First-principles data

At the PBEsol+D3(BJ) level, Cu2HgSnS4 (space group I-42m) (remark: doubtful: it includes the strain energy of another functional's geometry) shows a formation energy from the elements of -0.39 eV atom⁻¹. At the GGA-PBEsol level, high quartz (SiO2) shows a formation energy from the elements of -2.88 eV atom⁻¹. Measurements on SiO2 (alpha quartz, P3121) find a formation enthalpy of -910.94 kJ/mol, or -3.1471 eV/atom. At the optB88-vdW level, NbMo3S8 (space group Imm2, no. 44) (remark: doubtful: it includes the strain energy of another functional's geometry) shows a formation energy from the elements of -1.10 eV atom⁻¹. At the GGA-PBEsol level, AgBGeSe4 (space group I-4, no. 82) shows a formation energy from the elements of -0.16 eV atom⁻¹. According to r²SCAN, La2ScInN (space group P4/mmm, no. 123) has a formation energy from the elements of -1.05 eV atom⁻¹. At the PET-OMat-S (machine-learned potential) level, ZnPb4S4Se (space group P1, no. 1) shows a formation energy from the elements of -0.53 eV atom⁻¹. At the MACE-MPA-0 (machine-learned potential) level, Mg2ZnSnSe4 (space group Pmm2, no. 25) shows a formation energy from the elements of -0.78 eV atom⁻¹. At the MACE-MPA-0 (machine-learned potential) level, V3FeN (space group Cmcm, no. 63) shows a formation energy from the elements of -0.57 eV atom⁻¹. According to SevenNet-0 (machine-learned potential), MnPdTe (space group R3m) has a formation energy from the elements of -0.24 eV atom⁻¹. At the r²SCAN+rVV10 level, CaFeCoC2 (space group I-4m2, no. 119) (remark: doubtful: it includes the strain energy of another functional's geometry) shows a formation energy from the elements of -0.06 eV atom⁻¹. At the PET-OMAD-S (machine-learned potential) level, Ge2Si9C5 (space group R3m, no. 160) shows a formation energy from the elements of 0.56 eV atom⁻¹. According to SG4, MoNb2Se3Te3 (space group P3m1) (remark: doubtful: it includes the strain energy of another functional's geometry) has a formation energy from the elements of -0.54 eV atom⁻¹.